| compound | symmetry | system | theory | remark | principal ¹⁷O hyperfine value (smallest in size) [MHz] | principal ¹⁷O hyperfine value (middle in size) [MHz] | principal ¹⁷O hyperfine value (largest in size) [MHz] | core-polarization part of the isotropic ¹⁷O hyperfine coupling [MHz] |
|---|---|---|---|---|---|---|---|---|
| quartz (SiO2) | P3221 | Zr_Si–V_O pair, charge +1, spin 1/2, about C1 symmetry, nucleus: O with 2 Si at 1.60 to 1.61 Å, 3.83 Å from the atom with the most spin | HSE06 hybrid DFT | this charge is never the stable one | -2.24 | -2.30 | -4.35 | 0.45 |
| monoclinic HfO2 | - | Au_i, charge +2, spin 1/2, about Ci symmetry, nucleus: O with 3 Hf at 2.03 to 2.14 Å, 4.75 Å from the atom with the most spin, mean of 2 alike | HSE06 hybrid DFT | this charge is never the stable one | -1.29 | -1.39 | -4.88 | 0.90 |
| α-Al2O3 | - | Ge_Al–H_i pair, charge -1, spin 1/2, about C3 symmetry, nucleus: O with 4 Al at 1.84 to 1.99 Å, 5.09 Å from the atom with the most spin, mean of 3 alike | HSE06 hybrid DFT | - | -2.73 | -2.74 | -4.38 | 0.33 |